rutile TiO2 supercell of 16 formula units containing 1 titanium vacancy and 4 P substituting for Ti, most stable configuration found, fully relaxed cell, P1 symmetry, parent rutile axes a ≤ b, monodomain response at 0 K and fixed strain | DFT-LDA (remark: the same calculation in r2SCAN+rVV10 missed its lab check; the rutile cell can't hold a distortion that may lower it; the cell is polar, so this may be a frozen ferroelectric's response; undoped rutile TiO2 comes out much too soft) | lowest principal static dielectric constant: 20.6 | second-largest principal static dielectric constant: 31.8 | largest eigenvalue of the static dielectric tensor: 45.1
perovskite SrTiO3 with 2 Na for Sr and 2 Ta for Ti in 8 formula units, one quasi-random cell, stress-free, space group Cm, pseudocubic axes a ≤ b ≤ c, single domain at 0 K and fixed strain | GGA-PBEsol (remark: the same calculation in r2SCAN+rVV10 missed its lab check; a very soft mode makes the permittivity uncertain along one axis; the cell is polar, so this may be a frozen ferroelectric's response; omits the quantum motion that keeps real SrTiO3 non-polar) | lowest principal static dielectric constant: 65.7 | second-largest principal static dielectric constant: 91.8 | largest eigenvalue of the static dielectric tensor: 161
a (001) superlattice of perovskite BaTiO3 and BaSnO3, 2 and 2 cation planes in turn, stress-free, space group Amm2, pseudocubic axes a ≤ b, single domain at 0 K and fixed strain | GGA-PBEsol (remark: the same calculation in r2SCAN+rVV10 missed its lab check; its symmetry isn't settled) | lowest principal static dielectric constant: 21.5 | second-largest principal static dielectric constant: 27.9 | largest eigenvalue of the static dielectric tensor: 32.3
perovskite BaTiO3 with 1 W for Ti and 1 Ba vacancy in 8 formula units, lowest arrangement found, stress-free, space group R3m, pseudocubic axes a ≤ b ≤ c, single domain at 0 K and fixed strain | GGA-PBEsol (remark: the same calculation in r2SCAN+rVV10 missed its lab check; the cell is polar, so this may be a frozen ferroelectric's response) | lowest principal static dielectric constant: 90.0 | second-largest principal static dielectric constant: 116 | largest eigenvalue of the static dielectric tensor: 116
Al/V co-substituted anatase TiO2 with 1 Al and 1 V on the Ti sublattice per 16 f.u., lowest-energy arrangement found, σ = 0, space group Pm, anatase reference axes with a ≤ b, monodomain at 0 K, constant strain | r2SCAN+rVV10 with PBEsol's Born charges and ε∞ (remark: this method missed its lab check; the cell is polar, so this may be a frozen ferroelectric's response) | lowest principal static dielectric constant: 29.0 | second-largest principal static dielectric constant: 49.2 | largest eigenvalue of the static dielectric tensor: 88.5
Ruddlesden-Popper Sr4Ti3O10 with 4 Ba for Sr in 2 formula units, lowest arrangement found, stress-free, space group Fmm2, the ideal Ruddlesden-Popper cell's axes a ≤ b, single domain at 0 K and fixed strain | r2SCAN+rVV10 with PBEsol's Born charges and ε∞ (remark: this method missed its lab check; functionals disagree over twofold along one direction; functionals disagree on whether it's polar; the cell is polar, so this may be a frozen ferroelectric's response) | lowest principal static dielectric constant: 46.9 | second-largest principal static dielectric constant: 149 | largest eigenvalue of the static dielectric tensor: 230
(Y + Cl)-doped rutile TiO2 (16-f.u. cell, 1 Ti replaced with Y, 1 O replaced with Cl), most stable arrangement identified, unstressed, Cm (No. 8), ideal rutile frame with a ≤ b, mechanically clamped monodomain at 0 K | DFT-LDA (remark: the same calculation in r2SCAN+rVV10 missed its lab check; the rutile cell can't hold a distortion that may lower it; a very soft mode makes the permittivity uncertain along one axis; the cell is polar, so this may be a frozen ferroelectric's response; its symmetry isn't settled; undoped rutile TiO2 comes out much too soft) | lowest principal static dielectric constant: 31.9 | second-largest principal static dielectric constant: 135 | lower bound on the highest principal static permittivity: 210
perovskite (SrTiO3)_8 containing 6 Sr-site Ca and 6 Ti-site Zr, one quasi-random atomic arrangement, lattice vectors frozen at their stress-free values, symmetry P1, pseudo-cubic axes a, b, c from shortest to longest, one domain at 0 K | DFT-LDA (remark: the same calculation in r2SCAN+rVV10 missed its lab check; the perovskite cell's tilts and polarity may come from its cation order; the cell is polar, so this may be a frozen ferroelectric's response; omits the quantum motion that keeps real SrTiO3 non-polar) | lowest principal static dielectric constant: 29.9 | second-largest principal static dielectric constant: 40.6 | largest eigenvalue of the static dielectric tensor: 78.5
a (101) superlattice of rutile TiO2 and ZrO2, 1 and 3 cation planes in turn, stress-free, space group Pc, the ideal rutile cell's axes, single domain at 0 K and fixed strain | DFT-LDA (remark: the same calculation in r2SCAN+rVV10 missed its lab check; the cell is polar, so this may be a frozen ferroelectric's response; undoped rutile TiO2 comes out much too soft) | lowest principal static dielectric constant: 37.1 | second-largest principal static dielectric constant: 41.4 | largest eigenvalue of the static dielectric tensor: 46.1
KNbO3 perovskite, (110) film, +2% biaxial strain, space group P1, pseudocubic axes with a ≤ b, single domain, T = 0 K, constant strain | GGA-PBEsol (remark: the same calculation in r2SCAN+rVV10 missed its lab check; functionals disagree over twofold along one direction; functionals give different space groups; the cell is polar, so this may be a frozen ferroelectric's response; one mode may be slightly unstable) | lowest principal static dielectric constant: 19.0 | second-largest principal static dielectric constant: 38.6 | largest eigenvalue of the static dielectric tensor: 48.3
Zn/Nb-substituted BaTiO3 in the perovskite structure (1 Ti-site Zn and 2 Ti-site Nb per 8 f.u.), T = 0 K, single domain, strain fixed at the zero-stress geometry, most favorable configuration found, SG Cm, pseudocubic a ≤ b ≤ c | GGA-PBEsol (remark: the same calculation in r2SCAN+rVV10 missed its lab check; the cell is polar, so this may be a frozen ferroelectric's response) | lowest principal static dielectric constant: 42.1 | second-largest principal static dielectric constant: 61.2 | largest eigenvalue of the static dielectric tensor: 117
perovskite BaTiO3 with 1 In for Ti and 1 interstitial H in 8 formula units, lowest arrangement found, stress-free, space group P1, pseudocubic axes a ≤ b ≤ c, single domain at 0 K and fixed strain | r2SCAN+rVV10 with PBEsol's Born charges and ε∞ (remark: this method missed its lab check; functionals disagree over twofold along one direction; the cell is polar, so this may be a frozen ferroelectric's response) | lowest principal static dielectric constant: 24.0 | second-largest principal static dielectric constant: 36.5 | largest eigenvalue of the static dielectric tensor: 54.3
perovskite KTaO3 with 2 Ta replaced by Nb in a supercell of 8 formula units, a single quasirandom cell relaxed at zero stress, Cm, a ≤ b ≤ c in the pseudocubic frame, one domain at 0 K, clamped strain | GGA-PBEsol (remark: the same calculation in r2SCAN+rVV10 missed its lab check; functionals disagree over twofold along one direction; functionals disagree on how polar it is; the cell is polar, so this may be a frozen ferroelectric's response; the soft mode is very sensitive to the pseudopotentials) | lowest principal static dielectric constant: 149 | second-largest principal static dielectric constant: 215 | largest eigenvalue of the static dielectric tensor: 260
anatase-phase TiO2 in which 1 Bi and 1 Ta replace Ti atoms in a cell of 16 formula units, lowest-energy arrangement identified, zero stress, space group P1, ideal anatase setting with a ≤ b, monodomain, clamped (constant-strain) response at 0 K | GGA-PBEsol (remark: the same calculation in r2SCAN+rVV10 missed its lab check; the cell is polar, so this may be a frozen ferroelectric's response) | lowest principal static dielectric constant: 26.6 | second-largest principal static dielectric constant: 47.8 | largest eigenvalue of the static dielectric tensor: 61.6
superlattice of alternating (110) layers of perovskite SrTiO3 and SrSnO3, (1/1) cation-plane superlattice, fully relaxed to zero stress, SG P21, pseudocubic setting a ≤ b, single-domain, 0 K, constant strain | GGA-PBEsol (remark: the same calculation in r2SCAN+rVV10 missed its lab check; omits the quantum motion that keeps real SrTiO3 non-polar) | lowest principal static dielectric constant: 23.8 | second-largest principal static dielectric constant: 27.3 | largest eigenvalue of the static dielectric tensor: 33.9
In/Ta-substituted CaTiO3 in the perovskite structure (1 Ti-site In and 1 Ti-site Ta per 8 f.u.), most favorable arrangement found, cell and ions relaxed, space group P1, pseudo-cubic axes with a ≤ b ≤ c, monodomain fixed-strain response at 0 K | DFT-LDA (remark: the same calculation in r2SCAN+rVV10 missed its lab check; the cell is polar, so this may be a frozen ferroelectric's response; r2SCAN+rVV10 overestimates undoped CaTiO3's permittivity) | lowest principal static dielectric constant: 84.8 | second-largest principal static dielectric constant: 136 | largest eigenvalue of the static dielectric tensor: 192
perovskite SrHfO3 with 1 Bi for Sr and 1 Na for Sr in 8 formula units, lowest arrangement found, stress-free, space group P1, pseudocubic axes a ≤ b ≤ c, single domain at 0 K and fixed strain | r2SCAN+rVV10 with PBEsol's Born charges and ε∞ (remark: this method missed its lab check; functionals give different space groups; the cell is polar, so this may be a frozen ferroelectric's response; its force constants are noisier than usual) | lowest principal static dielectric constant: 31.0 | second-largest principal static dielectric constant: 32.7 | largest eigenvalue of the static dielectric tensor: 53.7
(111) MgO/BeO superlattice in the rock-salt structure, alternating slabs of 4 and 2 cation planes, no applied stress, P21/m, pseudocubic basis (a ≤ b ≤ c), constant-strain value for one domain at 0 K | DFT-LDA (remark: not checked against measurements; r2SCAN+rVV10 misses the rise in permittivity seen in real (Be,Mg)O films) | lowest principal static dielectric constant: 7.38 | second-largest principal static dielectric constant: 8.35 | largest eigenvalue of the static dielectric tensor: 10.6
superlattice of alternating (001) layers of perovskite SrTiO3 and SrHfO3, 3/1 period, free-standing, monoclinic Pc, apc ≤ bpc, one domain at 0 K, constant strain | r2SCAN+rVV10 with PBEsol's Born charges and ε∞ (remark: this method missed its lab check; functionals disagree on how polar it is; the cell is polar, so this may be a frozen ferroelectric's response; its symmetry isn't settled; omits the quantum motion that keeps real SrTiO3 non-polar) | lowest principal static dielectric constant: 66.9 | second-largest principal static dielectric constant: 78.6 | largest eigenvalue of the static dielectric tensor: 163